First-principles data

With transition-state theory on r²SCAN+rVV10, we obtain for the reaction Mo(NtBu)2(NMe2)2 → Mo(NtBu)2(NMe2)* + NMe2* (Mo(NtBu)2(NMe2)2 = bis(tert-butylimido)bis(dimethylamido)molybdenum) at a full inhibitor layer of ethanol (bound by EtOH → C2H5O* + ½ H2; 6.7 per nm²), less one molecule per cell, on clean tungsten (110) surface (supercell area 1.48 nm², p_gas = 10 Pa) (remark: not checked against measurements; a product has no bond to the surface, and might desorb; its electronic state is in doubt; the reference layer relaxed to a lower form; with estimated vibrations) a log10 of the reverse rate constant in s⁻¹ at 250 °C of -0.8.

Calculations on the reaction MoCl5 → MoCl4* + Cl* at a full inhibitor layer of hexafluoroacetylacetone (enol) (bound by Hhfac → C5HO2F6* + ½ H2; 2.8 per nm²) on pristine TiN(100) (supercell area 1.78 nm², p_gas = 10 Pa) with transition-state theory on r²SCAN+rVV10 (remark: not checked against measurements; a product has no bond to the surface, and might desorb; an unconfirmed saddle; other bonds change too; with estimated vibrations) yield a log10 of the reverse rate constant in s⁻¹ at 400 °C of 3.2.